Calculated properties

Compound & Symmetry & Method & ⟨ε$_2$^inter⟩ (λ = 800–2500 nm) & Average 700–1350 nm optical absorption per particle volume for a small spherical nanoparticle in water [μm² per μm³] & Average 400–700 nm optical absorption per particle volume for a small spherical nanoparticle in water [μm² per μm³] \\
\hline
Zn$_2$NiCa & No. 63 & r²SCAN & 35.0 & 5.1 & 22.5 \\
ordered Mg$_{0.2}$Zn$_{0.8}$Ag & No. 4 & r²SCAN & 66.2 & 2.8 & 10.1 \\
Zn$_2$Ni$_{12}$P$_7$ & No. 148 & r²SCAN & 24.8 & 6.3 & 26.2 \\
SnSc & No. 141 & r²SCAN & 23.8 & 6.2 & 14.1 \\